Simulation summary

crystal, system, method, length of the Hf-I bond being cleaved [Å], bond order (Mayer) of the Hf–I bond undergoing cleavage, length of the H-O bond being cleaved [Å], bond order (Mayer) of the H–O bond undergoing cleavage, forming Hf–O bond length [Å], Mayer bond order (MBO) of the Hf–O bond being formed
the transition state of the gas-phase protolysis Hf(OH)2I2 + H2O → Hf(OH)3I + HI, singlet path, ωB97X-D3(BJ), 3.24, 0.25, 1.53, 0.14, 2.03, 0.82